First-principles data

Within PBE, the (010) surface of orthorhombic AuMn3Pd2 (No. 65) (18.1 Å thin film) (remark: doubtful: it includes the strain energy of another functional's geometry) is found to have a surface formation energy of 1.55 J/m^2.